Simulation summary

According to PBEsol on HSE06 geometries, Be on Ga's site next to In on Ga's site in beta-Ga2O3 in C2/m (charge 0, spin 1/2, on the Ga site with 4 O at a mean 1.84 Å and the Ga site with 6 O at a mean 2.00 Å, about C1 symmetry, nucleus: O with 3 Ga at 1.83 to 1.95 Å, 2.96 Å from the atom with the most spin) has an isotropic hyperfine parameter a for ¹⁷O of -3.58 MHz, an axial component of the ¹⁷O hyperfine tensor, (A∥ − A_iso)/2 of -6.87 MHz, a ¹⁷O CQ of 4.66 MHz and a N↑ − N↓ in the atom's Voronoi cell of 0.042 electrons.
At the DFT-r2SCAN level, NbAl3 in I4/mmm (D022 structure, in tension along [111], other stresses relaxed) shows a lateral strain in the [1-10] direction at 1% elongation of -0.1 %, a lateral strain in the [1-10] direction at 2.5% elongation of -0.3 %, a lateral strain in the [1-10] direction at 5% elongation of -0.5 %, a lateral strain in the [1-10] direction at 7.5% elongation of -0.6 %, a lateral strain in the [1-10] direction at 10% elongation of -0.7 % and a lateral strain in the [1-10] direction at 12.5% elongation of -0.9 %.
According to DFT-r2SCAN, antimony diffusing interstitially in RhSi in Pnma (b is the shortest and c the longest lattice vector) (remark: not checked against measurements) has a migration barrier Em (∥ [010]) of 2.69 eV, a barrier to migration parallel to the (100) plane of 2.84 eV, a migration barrier in all three dimensions of 3.02 eV and a highest saddle-point energy along the Sb diffusion path relative to bulk Sb of 6.21 eV.
According to r²SCAN + harmonic transition-state theory, carbon diffusing interstitially in TiAlN2 in I4_1/amd (in its stable configuration C displaces N and occupies its site, in the direction of fastest diffusion, which lies in the (001) plane) (remark: not checked against measurements; most of the impurity would be trapped at vacancies, so a measured diffusivity would be lower) has a base-10 logarithm of the diffusivity D (m²/s) at 100 °C of -33.1, a base-10 logarithm of the diffusivity D (m²/s) at 400 °C of -21.4, a base-10 logarithm of the diffusivity D (m²/s) at 800 °C of -16.0, a diffusion activation energy Q (from the slope of the Arrhenius plot at 400 °C) of 1.94 eV and a log10 of the diffusion pre-exponential factor D0 (m²/s) at 400 °C of -6.9.
According to DFT-r2SCAN, InGaZnO4 (R3m) with Ge on 4% of the Zn sites (4.9×10²⁰ cm⁻³) (crystal with Ga and Zn in separate layers, periodic array of neutral dopants, at the undoped r2SCAN lattice, no spin-orbit coupling) (remark: the same calculation in HSE06 missed its lab check) has a calculated ΔEg on doping (host-like band edges) of -0.053 eV.
At the DFT-HSE06 level, an O vacancy with added F near the interface of Si4O5N2 on Si(001) (4.7 Å into the amorphous Si4O5N2 from interface 1) (remark: one site in one model; its depth differs with its charge; this method missed its lab check) shows a (+1/0) charge transition level above the Si VBM of 0.63 eV.
At the PBEsol on r²SCAN geometries level, Ca interstitial in a-HfO2 (charge q = +2, average of all cells) (remark: not checked against measurements; a learned potential made the glass; a lower path may be missing) shows an energy barrier to migrate 10 Å from the most stable site of 3.68 eV.
According to HSE06 ΔSCF on HSE06+D3(BJ) geometries, an O atom (bonded to 4 Hf at 2.06 to 2.44 Å; 4.2 Å from the defect's centre; 4.0 Å into the amorphous HfO2 from the other interface) at an O vacancy (charge +2; 6.1 Å into the amorphous HfO2 from the interface) in a stack of amorphous HfO2 on monolayer MoS2 (remark: atoms' shifts narrowly missed their lab check; one small model of the interface; includes a wider rearrangement of the stack) has an O 1s CLS vs. the same atom with the defect absent of 0.89 eV.